DFT results

compound; space group; method; result
Zr2Nb4Mn12Ga9C9; C2/m; GGA-PBEsol; computed band gap 0.0 eV
monoclinic Mo4Fe4GeSi3; Pm; r²SCAN; magnetic moment 0.0 μB per atom
Fe3Ni3Sb4; Pm; r2SCAN+rVV10; "density 8.42 g/cm³; energy above competing phases 23 meV/atom; cohesive energy 4.22 eV/atom; states at Fermi level 0.50 per eV per atom"
Be3N2; Cmc21; r²SCAN; "shear modulus 26 GPa; Young's modulus 73 GPa"